{"formula": "amorphous In-Ga-Zn oxide (In:Ga:Zn = 1:2:1)", "case": "O atom (bonded to 2 Ga; to 1 In and 2 Ga without the defect; 1.99 Å from the defect) at interstitial H (charge -1; as a hydroxyl; nearest metals Zn at 2.5 Å, Ga at 2.5 Å, Ga at 2.6 Å, Zn at 2.9 Å and Ga at 3.1 Å)", "xc": "r2SCAN meta-GGA", "remark": "not checked against measurements; a learned potential made the glass; it may ionize in a larger cell; metals trap two of the electrons, and in HSE06 such forms are almost never as stable as charge +1; includes a lasting rearrangement of the glass; without the cell's charged background, about 0.2 eV higher per unit of positive charge; with the core hole its sign may differ", "initial-state O 1s binding-energy shift (relative to its element's mean in the defect-free film) [eV]": -0.93, "initial-state O 1s binding-energy shift (relative to the same atom without the defect) [eV]": -0.77}
{"formula": "theta-Al2O3", "sg": "#12", "case": "Si_Al-Si_Al pair, charge -1, spin 1/2, on the Al site with 4 O at a mean 1.77 Å and the Al site with 6 O at a mean 1.93 Å, about Cs symmetry, nucleus: Al with 6 O at 1.82 to 2.05 Å, 4.78 Å from the atom with the most spin", "xc": "r²SCAN on HSE06 geometries", "remark": "this charge is never the stable one; the isotropic part lacks core polarization", "isotropic ²⁷Al hyperfine coupling a [MHz]": 37.2, "axial ²⁷Al hyperfine coupling b (A∥ = a + 2b) [MHz]": 1.82}
{"formula": "Ga-Zn-O in the amorphous phase (Ga:Zn at. ratio 1:2)", "case": "O atom (bonded to 1 Ga and 2 Zn; 2.75 Å from the defect) at interstitial H (charge -1; as H on metal; nearest metals Ga at 1.7 Å, Zn at 1.7 Å, Ga at 2.6 Å, Zn at 2.9 Å and Zn at 3.3 Å)", "xc": "r2SCAN meta-GGA", "remark": "not checked against measurements; a learned potential made the glass; usually not the lowest form at this charge; without the cell's charged background, about 0.2 eV higher per unit of positive charge; with the core hole its sign may differ", "initial-state O 1s binding-energy shift (relative to its element's mean in the defect-free film) [eV]": -0.10, "initial-state O 1s binding-energy shift (relative to the same atom without the defect) [eV]": 0.04}
{"formula": "O vacancy holding one H in amorphous In-W oxide (In:W = 5:1)", "case": "mean over sites, E_F = E_CBM, vs. ½O2 and ½H2", "xc": "HSE06 (relaxed in HSE06)", "remark": "a learned potential made the glass; not checked against measurements; single trapped electrons weren't searched, and may be lower in hybrids", "formation energy (charge +1) [eV]": 3.30}
{"formula": "SrF2", "sg": "#225", "case": "fluorite phase, (001)[100] shear deformation with the remaining strain components free to relax", "xc": "r2SCAN meta-GGA", "volume change (at 1.4% shear strain) [%]": 0.0, "volume change (at 3.5% shear strain) [%]": 0.0, "volume change (at 7% shear strain) [%]": 0.1, "volume change (at 10.5% shear strain) [%]": 0.3, "volume change (at 14% shear strain) [%]": 0.5, "volume change (at 17.5% shear strain) [%]": 0.8}
{"formula": "bare WC(0001), ending in W", "case": "ordered monolayer of the amine C10H6F17N (R-NH2 → RNH2*, R = 1H,1H,2H,2H-perfluorodecyl), 2.28 molecules per nm², 1 per cell", "xc": "r²SCAN+rVV10 on rev-vdW-DF2 geometries", "remark": "not checked against measurements", "reaction energy per molecule (from the uncoated surface and the gas, negative if favourable) [eV]": -2.16, "work function of the uncoated surface [eV]": 5.15}
{"formula": "V2N", "sg": "P-31m", "case": "Pd migration by the vacancy mechanism, on V's site, paired with a vacancy of V", "xc": "PBEsol on r²SCAN geometries", "remark": "the same calculation in r2SCAN missed its lab check", "activation energy of diffusion at a fixed vacancy concentration [eV]": 2.37}
{"formula": "reaction RhCl(CO)2* → RhCl(CO)* + CO* on Si-terminated MnP-type RhSi(011) (axes b < a < c) precovered with 7.6 I per nm²", "case": "A = 1.58 nm²", "xc": "harmonic transition-state theory on r²SCAN+rVV10//rev-vdW-DF2", "remark": "the same calculation in rev-vdW-DF2 missed its lab check on clean surfaces' barriers; the layer rearranges into a higher form than its reference, and a lower one may exist; may be too fast, as any rise to the separated fragments isn't counted", "log10 of the forward rate constant in s⁻¹ (200 °C)": -4.3, "log10 of the forward rate constant in s⁻¹ (300 °C)": -1.7, "log10 of the forward rate constant in s⁻¹ (400 °C)": 0.2, "log10 of the reaction probability per collision from the gas (300 °C, if the layer doesn't block it)": -7.1}
{"formula": "cubic GaP", "case": "Pt_Ga center, charge -3, atom: P with 1 Pt at 2.30 Å and 3 Ga at 2.30 to 2.31 Å, 2.3 Å from the defect", "xc": "r²SCAN ΔSCF", "remark": "such values missed their lab check, which had only other elements; one k-point can split like atoms by about 0.3 eV", "core-level P 2p binding-energy shift (relative to the perfect crystal) [eV]": -1.17, "initial-state part of the P 2p shift (relative to the perfect crystal) [eV]": -1.16, "final-state (screening) part of the P 2p shift (relative to the perfect crystal) [eV]": -0.01}
{"formula": "pyridine adsorbed on GaN(10-10), with one NH2 on each top Ga and one H on each top N", "case": "coverage 1.01 per nm², intact", "xc": "r²SCAN+rVV10", "remark": "not checked against measurements", "adsorption energy (negative if bound) [eV]": -0.50}
{"formula": "Mo3Si", "sg": "Pm-3n", "case": "Cu migration by the vacancy mechanism, on Mo's site, paired with a vacancy of Mo", "xc": "RPBE on r²SCAN geometries", "remark": "the same calculation in r2SCAN missed its lab check; an upper bound", "activation energy of diffusion at a fixed vacancy concentration [eV]": 1.59}
{"formula": "substitutional Ti_Si near the interface of SiO2 on a Si3N4 substrate", "case": "z = 1.1 Å into a-SiO2 (z = 0 at interface 2), bonding neighbors: 1 N, 3 O", "xc": "HSE06 hybrid DFT", "remark": "one site in one model; this method missed its lab check", "vertical level above valence band of amorphous Si3N4 (charge 0 to -1) [eV]": 3.91, "relaxation energy after the vertical transition (charge 0 to -1) [eV]": 1.11, "vertical level above valence band of amorphous Si3N4 (charge -1 to 0) [eV]": 1.71, "relaxation energy after the vertical transition (charge -1 to 0) [eV]": 1.08, "mass-weighted displacement ΔQ between the charge states (0/-1) [amu^½ Å]": 2.1}
{"formula": "bare anatase TiO2(001)", "case": "etch step CHF3(g) → CF2 (near the surface, with no covalent bond to it) + F (on 1 Ti) + H (on 1 O), with the surface's Ti-O parted (CHF3 breaking its C-F bond), cell area 1.28 nm²", "xc": "r²SCAN+rVV10", "remark": "other bonds change too; the saddle covers only a later part of the step; the surface is metastable, as it has a lower form", "Bader charge of the reacting Ti atom at the transition state [e]": 2.33, "Bader charge of the reacting O atom at the transition state [e]": -1.07, "Bader charge of the reacting C atom at the transition state [e]": 1.46, "Bader charge of the reacting F atom at the transition state [e]": -0.65}
{"formula": "HfO2", "sg": "Pca21", "case": "Ti on Hf's site next to Zr on Hf's site, charge +1, spin 1/2, about C1 symmetry, nucleus: Zr with 7 O at 2.01 to 2.51 Å, part of the defect, 4.68 Å from the atom with the most spin", "xc": "HSE06 hybrid DFT", "remark": "not checked against measurements; a lower, rearranged state exists; the electron may be partly the host's own", "quadrupole coupling eQVzz/h of ⁹¹Zr [MHz]": -42.5, "field-gradient asymmetry η": 0.55}
{"formula": "interstitial H near the interfaces of the HfO2/SiO2 stack on Si(001)", "case": "1.3 Å into the amorphous SiO2 from interface 1, the upper (001) face of Si against SiO2, bonded to 1 Si at charge +1, bonded to 1 Si at charge -1, Fermi level at the VBM of Si, against H2 molecules", "xc": "HISS", "remark": "one site in one model; its rebonding leaves an atom further out short of a bond; not checked against measurements", "formation energy (charge 0) [eV]": 1.20}
{"formula": "2H-AlN", "case": "B_Al-N_i pair, charge +2, spin 1/2, about Cs symmetry, nucleus: N with 2 N at 1.40 to 1.41 Å and 1 B at 1.45 Å, part of the defect and with the most spin", "xc": "HSE06 hybrid DFT", "net p spin on the atom (in its PAW sphere) [electrons]": 0.425}